{"compound": "COTe", "space_group": "R3m", "system": "under 2 GPa", "method": "r²SCAN+D3(BJ)", "lowest optical phonon frequency at Γ (imaginary shown as negative) [cm-1]": 108.6}
{"compound": "Sc2V3Fe", "space_group": "P63/mmc", "method": "GGA-PBEsol", "lowest optical phonon frequency at Γ (imaginary shown as negative) [cm-1]": 26.90}
{"compound": "CaNiGa6", "space_group": "P4/mmm", "method": "GGA-PBEsol", "lowest optical phonon frequency at Γ (imaginary shown as negative) [cm-1]": 58.90}
{"compound": "V3NiN", "space_group": "Pm-3m", "method": "MACE-MPA-0 (machine-learned potential)", "lowest optical phonon frequency at Γ (imaginary shown as negative) [cm-1]": 121.4}
{"compound": "FeNiAl2", "space_group": "P4/mmm", "method": "r²SCAN", "remark": "doubtful: differences from other cells or methods may come from unequal k-meshes, smearings or other settings", "lowest optical phonon frequency at Γ (imaginary shown as negative) [cm-1]": 203.3}
{"compound": "NiCo2TiO6", "space_group": "R3", "method": "PET-OMat-S (machine-learned potential)", "lowest optical phonon frequency at Γ (imaginary shown as negative) [cm-1]": 209.8}
{"compound": "NaSr3Ta2O9", "space_group": "P-3m1", "method": "MACE-MPA-0 (machine-learned potential)", "lowest optical phonon frequency at Γ (imaginary shown as negative) [cm-1]": -152.5}
{"compound": "RuWPtAl", "space_group": "F-43m", "method": "PET-OMat-S (machine-learned potential)", "lowest optical phonon frequency at Γ (imaginary shown as negative) [cm-1]": 132.8}
{"compound": "ordered Ga0.5Al0.5P0.5Sb0.5", "space_group": "P3m1", "system": "+1.12% [0001]/[11-20] shear strain", "method": "LDA", "lowest optical phonon frequency at Γ (imaginary shown as negative) [cm-1]": 53.99}
{"compound": "TiRuRhTl", "space_group": "F-43m", "method": "LDA", "lowest optical phonon frequency at Γ (imaginary shown as negative) [cm-1]": 182.7}
{"compound": "ZrCu4Mg", "space_group": "F-43m", "method": "HSE12", "lowest optical phonon frequency at Γ (imaginary shown as negative) [cm-1]": 107.2}
{"compound": "SrSnF6", "space_group": "R-3m", "method": "MACE-MPA-0 (machine-learned potential)", "lowest optical phonon frequency at Γ (imaginary shown as negative) [cm-1]": -46.77}
{"compound": "MgSc2HfO", "space_group": "P4/mmm", "method": "MACE-MPA-0 (machine-learned potential)", "lowest optical phonon frequency at Γ (imaginary shown as negative) [cm-1]": 137.7}
{"compound": "Ta4RhFe3", "space_group": "P4/mmm", "method": "GGA-PBEsol", "lowest optical phonon frequency at Γ (imaginary shown as negative) [cm-1]": 98.53}
{"compound": "WCo2Al3", "space_group": "P4/mmm", "method": "SevenNet-0 (machine-learned potential)", "remark": "doubtful: it relaxed to a cell whose proportions differ from the given one's by over 8%", "lowest optical phonon frequency at Γ (imaginary shown as negative) [cm-1]": 91.02}
{"compound": "Cs3CrO8", "space_group": "I-42m", "method": "SevenNet-0+D3(BJ) (machine-learned potential)", "lowest optical phonon frequency at Γ (imaginary shown as negative) [cm-1]": 47.08}
{"compound": "Co4Ni5In", "space_group": "P4/mmm", "method": "MACE-MPA-0 (machine-learned potential)", "lowest optical phonon frequency at Γ (imaginary shown as negative) [cm-1]": 62.56}
{"compound": "C8H12N4", "space_group": "P-1", "method": "r²SCAN+D3(BJ)", "lowest optical phonon frequency at Γ (imaginary shown as negative) [cm-1]": 65.70}
{"compound": "La2NiZn3", "space_group": "Pmm2", "method": "MACE-MPA-0 (machine-learned potential)", "lowest optical phonon frequency at Γ (imaginary shown as negative) [cm-1]": 46.51}
{"compound": "SrAuP", "space_group": "I-4m2", "method": "PET-OMat-S (machine-learned potential)", "lowest optical phonon frequency at Γ (imaginary shown as negative) [cm-1]": 56.38}
{"compound": "H-type La2Si2O7", "system": "uniaxially strained by +1.6% along [010]", "method": "r²SCAN", "lowest optical phonon frequency at Γ (imaginary shown as negative) [cm-1]": 46.97, "average high-frequency dielectric constant": 3.436, "long-wavelength refractive index n_∞ averaged over polarisation directions": 1.854, "expt.": "unstrained La2Si2O7 (phase not stated): refractive index 1.762 (at 589 nm, greatest principal value)"}
{"compound": "SnAs2Se2Te2", "space_group": "I-4m2", "method": "PET-OMat-S (machine-learned potential)", "lowest optical phonon frequency at Γ (imaginary shown as negative) [cm-1]": -167.8}
{"compound": "Rb2NbO3F", "space_group": "I4mm", "method": "SevenNet-0 (machine-learned potential)", "lowest optical phonon frequency at Γ (imaginary shown as negative) [cm-1]": -113.5}
{"compound": "Co2Ir", "space_group": "I4/mcm", "method": "MACE-MPA-0 (machine-learned potential)", "lowest optical phonon frequency at Γ (imaginary shown as negative) [cm-1]": -77.70}